WTi in No. 221; PET-MAD-S 1.6 (machine-learned potential); V/N 16 Å^3/atom
TiZrHf2N2 in No. 6, periodic 1/1 multilayer; HSE06 hybrid DFT; ΔEf -1.3 eV/atom